Computed values

We ran PBE0-D3(BJ)//ωB97X-D3(BJ) on gaseous SiH2(OMe)2 (name: dimethoxysilane) (remark: not checked against measurements) and found that its ionisation energy (vertical) is 10.25 eV and its adiabatic ionisation energy is 9.72 eV.